r2SCAN meta-GGA run on SnAsN3 [P21], (100) surface finished: surface formation energy = 0.80 J/m2
r2SCAN meta-GGA run on TaRu2 [Pnma], (110) surface finished: surface formation energy = 2.95 J/m2
r2SCAN meta-GGA run on Ag₂SiSe₃ [Cmc2₁], (100) face finished: surface formation energy = 0.12 J/m2
r2SCAN meta-GGA run on Na₃Pt₇B₂ [R-3m], (01-15) face finished: surface formation energy = 1.28 J/m2
r2SCAN+rVV10 run on HfTa5Mo6 [Immm], (101) surface finished: surface formation energy = 3.33 J/m2
r2SCAN meta-GGA run on Nb₂Fe₃Co [P6₃/mmc], (10-13) face finished: surface formation energy = 2.66 J/m2
r2SCAN+rVV10 run on Bi₃OTe₃ [P6₃/m], (10-11) face finished: surface formation energy = 0.32 J/m2
r2SCAN meta-GGA run on Tb₇Cu₃Te₁₂ [P31m], (0001) face (remark: may be polar) finished: surface formation energy = 0.41 J/m2